At the r²SCAN level, an O atom (bonded to 1 In, 2 Ga and 1 Zn; 2.55 Å from the defect) at an O vacancy holding one H (charge -1; as H on metal; the missing O was bonded to 2 Ga and 1 Zn; nearest metals Ga at 1.6 Å, Zn at 1.6 Å, Ga at 1.9 Å, Zn at 3.6 Å and Ga at 3.8 Å) in InGaZnO4 with an amorphous structure (remark: such values missed their lab check; a learned potential made the glass; metals trap two of the electrons, and in HSE06 such forms are almost never as stable as charge +1; includes a lasting rearrangement of the glass) shows a ¹⁷O C_Q of 5.00 MHz and an electric-field-gradient (EFG) asymmetry η of 0.68.